Formula & Symmetry & Theory & Electron-phonon coupling parameter λ$_{el}$-ph \\
\hline
Ti5VC5 & C2/m & linear response in r²SCAN & 0.37 \\